Task: estimate the DFT (r2SCAN) result for LaAuO$_{3}$ (space group C2/m, No. 12).
Answer: net magnetic moment μ 0.00 μB/atom

Task: estimate the DFT (r2SCAN) result for Mg$_{5}$In (space group R32, No. 155).
Answer: net magnetic moment μ 0.00 μB/atom

Task: estimate the r2SCAN+rVV10 result for La$_{3}$HgBr$_{3}$ (space group Pm$\bar{3}$m, No. 221).
Answer: ρ 6.01 g cm⁻³, decomposition energy ΔE$_{d}$ (compound minus competing phases) -9 meV per atom, crystal binding energy relative to isolated atoms 4.08 eV per atom and electronic density of states at the Fermi level N(E$_{F}$) 0.16 per eV per atom

Task: estimate the DFT (r2SCAN) result for Sc$_{2}$Hf$_{3}$N$_{4}$ (space group C2/m, No. 12).
Answer: atomic volume 12.8 Å3/atom

Q: What does r2SCAN+rVV10 give for Mg$_{2}$HgSe$_{3}$ (space group Cmc2$_{1}$, No. 36)?
A: The ρ is 4.99 g cm⁻³, the decomposition energy ΔE$_{d}$ (compound minus competing phases) is 32 meV per atom and the crystal binding energy relative to isolated atoms is 3.11 eV per atom.

Q: What does DFT (r2SCAN) give for Sr$_{2}$YSbO$_{6}$ (space group P2$_{1}$/c, No. 14)?
A: The computed VBM–CBM gap is 4.79 eV.

Q: What does r2SCAN+U give for Cu$_{2}$MgGeO$_{4}$ (space group Pmn2$_{1}$, No. 31) (NSP calculation)?
A: The computed direct band gap is 0.59 eV.

Q: What does DFT (r2SCAN) give for Ti$_{2}$Ni$_{3}$Cu$_{3}$ (space group R32, No. 155)?
A: The ρ is 7.88 g cm⁻³, the decomposition energy ΔE$_{d}$ (compound minus competing phases) is 34 meV per atom, the crystal binding energy relative to isolated atoms is 4.63 eV per atom and the electronic density of states at the Fermi level N(E$_{F}$) is 0.47 per eV per atom.

Q: What does hybrid DFT (HSE06) give for Nb$_{3}$N$_{2}$ (space group Immm, No. 71)?
A: The atomic volume is 12.2 Å3/atom.

Q: What does hybrid DFT (HSE06) give for Ba$_{2}$CoO$_{4}$ (space group P2$_{1}$/c, No. 14)?
A: The computed direct band gap is 3.08 eV.

Q: What does DFT (r2SCAN) give for PaAl$_{4}$ (space group Imma, No. 74)?
A: The ΔE$_{f}$ is -0.23 eV per atom.

Task: estimate the r2SCAN+rVV10 result for a (011)-oriented surface of Lu$_{3}$SbO$_{7}$ (space group Cmcm, No. 63).
Answer: semi-local DFT electron affinity (EA) 2.91 eV and IE (semilocal DFT) 6.38 eV

Task: estimate the r2SCAN+rVV10 result for LaAgO$_{3}$ (space group R$\bar{3}$c, No. 167) (remark: the magnetic order is undecided).
Answer: net magnetic moment μ 0.00 μB/atom

Task: estimate the DFT (r2SCAN) result for a (100)-oriented surface of cubic antiperovskite La$_{3}$AlN (remark: on the La2N side of (100), N next to La, H to N).
Answer: adsorption energy ΔE$_{ads}$ of NH$_{3}$ dissociated into neighboring fragments, calculated with r2SCAN -0.98 eV

Q: What does r2SCAN+rVV10 give for YHf$_{2}$In$_{4}$ (space group I4/mmm, No. 139)?
A: The atomic volume is 23.2 Å3/atom.

Task: estimate the r2SCAN+rVV10 result for In17RhSe27 (space group P1).
Answer: atomic volume 26.1 Å3/atom